{"compound": "radium lanthanum osmium oxide Ra2LaOsO6", "space_group": "Fm-3m", "system": "neutral Cu at an interstitial site, 30-atom cell", "method": "r2SCAN+D3(BJ)", "remark": "not the ground state", "M_tot per cell [μB]": 8, "maximum local spin moment [μB]": 1.545}
{"compound": "chromium manganese oxide Cr3Mn3O8", "space_group": "C2/m", "system": "neutral O-site vacancy (site 2 of 3), 28-atom cell", "method": "r2SCANh", "remark": "not the ground state", "M_tot per cell [μB]": 46, "maximum local spin moment [μB]": 4.299}
{"compound": "francium potassium iron fluoride Fr2KFeF6", "space_group": "Fm-3m", "system": "Ag on the K site, 1 in 4", "method": "r²SCAN", "M_tot per cell [μB]": 20, "maximum local spin moment [μB]": 4.262}
{"compound": "BaAg2SnSe3Te", "space_group": "P1", "system": "Fe substituting for Sn, 1 in 4", "method": "r²SCAN", "remark": "doubtful: the moment doesn't fit the electron count, so bands are partly filled on this k-mesh", "M_tot per cell [μB]": 4.856, "maximum local spin moment [μB]": 3.681}
{"compound": "In2Al2PAs3", "space_group": "P-4m2", "system": "Sn substituting for P, 1 in 4", "method": "PBEsol+D3(BJ)", "remark": "doubtful: the k-mesh, or the interpolation on it, may be too coarse", "M_tot per cell [μB]": 0.286, "maximum local spin moment [μB]": 0.097}
{"compound": "YMn2PN", "space_group": "Cmcm", "system": "La on the Y site, 1 in 6", "method": "HISS", "M_tot per cell [μB]": 38.94, "maximum local spin moment [μB]": 3.021}
{"compound": "BaSO4 (barium sulfate)", "space_group": "Pnma", "system": "neutral S-site vacancy, 48-atom cell", "method": "r²SCAN", "M_tot per cell [μB]": 6, "maximum local spin moment [μB]": 1.529}
{"compound": "rubidium chloride RbCl3", "space_group": "R-3m", "system": "Se on the Cl site (4-fold site), 1 in 24", "method": "GGA-PBEsol", "M_tot per cell [μB]": 1, "maximum local spin moment [μB]": 0.351}
{"compound": "natrochalcite-type NaH3Co2Mo2O10", "system": "N on the O site (next to 1 Mo), 1 in 20", "method": "GGA-PBEsol", "M_tot per cell [μB]": 13, "maximum local spin moment [μB]": 2.607}
{"compound": "sodium calcium vanadium oxide NaCaVO4", "space_group": "Cmcm", "system": "Mo on the vanadium site, 1 in 4", "method": "SCAN+rVV10", "M_tot per cell [μB]": 0.999, "maximum local spin moment [μB]": 0.744}
{"compound": "SrRu2O6", "space_group": "P-31m", "system": "Si substituting for O, 5.56% Si", "method": "rVV10", "remark": "doubtful: a missing or small moment may come from starting with too little spin, or none", "M_tot per cell [μB]": 0.001, "maximum local spin moment [μB]": 0.002}
{"compound": "cubic pyrochlore calcium pyrotantalate", "system": "Co on the Ca site, 1 in 8", "method": "GGA-PBEsol", "M_tot per cell [μB]": 3, "maximum local spin moment [μB]": 2.341}